Computed values

[DFT-HSE06] a Si vacancy with added 2 H near the interface of SiO2 on 4H-SiC(11-20), 2.3 Å into the 4H-SiC from interface 1 (remark: one site in one model; the defect moves or rebonds away from this site; a broken-symmetry spin state; not checked against measurements): binding energy (positive if bound) relative to 2 separate atoms of interstitial H 6.8 Å into the 4H-SiC (Fermi level at the VBM of 4H-SiC) = 0.67 eV